BaZnMoF₇ in P2₁/c, no. 14 by r²SCAN → G 24 GPa, elastic modulus 63 GPa
hexagonal Ge₂Sb₂Te₅ by r2SCAN+rVV10 → G 21 GPa, elastic modulus 52 GPa
MgCo₂Tc₂O₈ in Imm2, no. 44 by r2SCAN+U → G 65 GPa, elastic modulus 168 GPa
Lu₃TaO₇ in C222₁, no. 20 by r²SCAN → G 91 GPa, elastic modulus 230 GPa
NiB in Cmcm, no. 63 by r²SCAN → G 121 GPa, elastic modulus 318 GPa
Ca₄RhIn in P-1, no. 2 by r²SCAN → G 10 GPa, elastic modulus 27 GPa
Ba₂P₇Br in P2₁/m, no. 11 by r2SCAN+rVV10 → G 19 GPa, elastic modulus 49 GPa
Sr2Al2SiO7 in P21 by r²SCAN → G 57 GPa, elastic modulus 144 GPa
A15 Mo₃Ge by r²SCAN → G 128 GPa, elastic modulus 329 GPa
Cs₂CoSiO₄ in Cmc2₁, no. 36 by r2SCAN+U → G 14 GPa, elastic modulus 37 GPa
Sc₅Bi₄Te in I4/m, no. 87 by PBEsol → G 35 GPa, elastic modulus 90 GPa
K₂AsTe₃ in P2₁/c, no. 14 by r2SCAN+rVV10 → G 7 GPa, elastic modulus 17 GPa